DFT results

| Compound | System | Theory | Remark | lg(k/s⁻¹) for the reaction starting from the adsorbed state, 250 °C |
|---|---|---|---|---|
| hydroxylated m-ZrO2(-111), bridging OH coverage 4.5 nm⁻² | reaction MoOCl4 → MoOCl3* + Cl*, at a gas pressure of 10 Pa, in a 1.33 nm² simulation cell | transition-state theory on HSE06-D3(BJ)//r2SCAN+rVV10 | r2SCAN+rVV10 missed its lab check on sticking probabilities; includes a rearrangement of the surface; with estimated vibrations | 4.1 |